First-principles data

Sr2Cu3In (#69) | r²SCAN | nearest neighbours (Cu–Cu): 2.42 Å | nearest neighbours (Cu–In): 2.61 Å | nearest neighbours (Sr–Cu): 3.24 Å | nearest neighbours (Sr–In): 3.40 Å
Tl2TiBr5Cl (I4mm) | r2SCAN+rVV10 | electron mass (in the ab plane): 1.4 m_e | electron mass (along c): 4.3 m_e
La2Rh4GaSn3 (#115) | r²SCAN | resistivity times mean free path along worst axis: 41.9 ×10⁻¹⁶ Ω m²
LuFeH5 (Cmcm) | r²SCAN | distance to the next valence band: 0.03 eV
LiNiAsO4 (#74) | r2SCAN+U | magnetic moment: 0.00 μB per atom
Mg14NiFeO16 (#47) | r²SCAN | Neel temperature: 175 K | mean field temperature: 413 K | Curie Weiss temperature: -346 K | magnon bandwidth: 123 meV | fastest magnon speed: 31 km/s | slowest magnon speed: 0.49 km/s
La6In2O (#225) | r²SCAN | density: 6.62 g/cm³
YMg3Au4 (#123) | r²SCAN | field gradient Vzz (Y): -1.56 ×10²¹ V/m² | field gradient's asymmetry (Y): 0.00
C5H11N (#14) | r2SCAN+rVV10 shifted to the HSE06 gap | refractive index at 589 nm (along b): 1.60 | refractive index at 589 nm (along c): 1.60 | refractive index at 589 nm (perpendicular to the bc plane): 1.62
BiCuO2 (R-3m) | r²SCAN | formation energy: -0.88 eV per atom
Sr2EuCu2NbO8 (#140) | r2SCAN+U | energy above hull: 0.0 meV/atom | density: 6.42 g/cm³
BaAg9In2 (#166) | r²SCAN | width of hyperbolic range: 0.00 eV | mean interband ε2 from 800 to 2500 nm: 55